Q: What does r2SCAN give for S_i at the core of the undissociated 60° dislocation in Si (space group Fd3̄m, no. 227) (Burgers vector 1/2⟨110⟩, line along ⟨110⟩, glide plane (111), core structure: glide set, with a 5/7 ring and its core atoms paired along the line, one defect per 15.4 Å of line)?
A: The distance from S to its nearest atom (in the bulk, charge 0) is 2.10 Å, the Löwdin charge of S (in the bulk, charge 0) is -0.22 e and the relaxation volume (in the bulk, charge 0) is 18.8 Å³.